Computed values

| formula | space group | functional | remark | calculated absorption onset energy minus bandgap [eV] | absorption threshold for vertical transitions at α = 10 μm⁻¹ [eV] | linear absorption coefficient (direct transitions, 589 nm) [per μm] | theoretical maximum power conversion efficiency of a 0.5 μm thick solar cell from direct absorption [%] |
|---|---|---|---|---|---|---|---|
| Rb2PrDyTe4 | P2/m | r2SCAN+rVV10 shifted to the HSE06 gap | 4f levels left out | 0.72 | 2.78 | 0.11 | 9.9 |